DFT results

- Sc5Si3 (P63/mcm), Mg substituting for Sc (15-fold site), 1 in 20: PET-OMat-S (machine-learned potential) ΔE_sub 1.05 eV
- In2Ag3Au8 (Cmmm, #65), Au_Ag[0] defect (12-fold site), 26-atom cell, from the pure elements: HSE06 (remark: doubtful: it includes the strain energy of another functional's geometry) energy of formation 0.06 eV
- FeHf6As2 (P-62m, #189): r2SCAN+rVV10 V/N 18.4 Å³ per atom
- BaAu2GaGe (Cmme), Sn substituting for Ga, 1 in 6: PET-OMAD-S (machine-learned potential) ΔE_sub -0.03 eV
- AlB2-type Ga2Ba, V_Ba[0] defect, 24-atom cell: r2SCAN average outward breathing displacement of the defect's nearest neighbours -0.006 Å, largest displacement of a host atom 0.011 Å
- ordered Si0.5Ge0.5(100) (C2, #5), 3.5 Å film, hydrogen-capped: r2SCAN ionization energy 6.13 eV
- Ni11YSi (C2/m, #12), Y_Ni[0] defect (next to 12 Ni, 1 Si and 1 Y), 26-atom cell, from the pure elements: PET-OMat-S (machine-learned potential) energy of formation -0.67 eV
- In2Pd(100) (I4/mcm, #140), 9.8 Å film: HSE06 average DOS within approximately ±0.2 eV of the Fermi level 0.313 states/eV per atom
- MnTi2Te6, V_Ti[0] defect in a sheet, 27-atom cell: PBEsol WF 4.93 eV
- Au4BaAs2(010) (C2/m, #12), 13.2 Å film: r2SCAN surface energy γ 0.68 J/m^2
- ZnLi2Si(110) (F-43m, #216), 8.5 Å film: r2SCAN calculated E_gap 0.00 eV
- Al4Zn4Mg5(101) (I4/m, #87), 11.3 Å film: r2SCAN WF 3.88 eV
- BaMoFeP2 (I-4m2), (100) surface, 3.9 Å film: PBEsol surface energy γ 1.44 J/m^2
- Y2ZnGeN4 (Pm), S substituting for N (next to 2 Ge), 1 in 16: r2SCAN unit-cell parameter a 5.288 Å, unit-cell parameter b 3.598 Å, cell parameter along the c axis 6.748 Å, avg. dopant–NN distance (2 neighbors) 2.591 Å, per-atom volume change ΔV/V_0 2.435 %
- V2Mo2Al3 (R-3m), W substituting for Mo, 1 in 8: HSE06 average DOS within approximately ±0.4 eV of the Fermi level 0.472 states/eV per atom
- CsMgI3 (cesium magnesium iodide) (P63/mmc, #194), (10-10)-oriented surface, 14.1 Å film: r2SCAN ionization energy 5.53 eV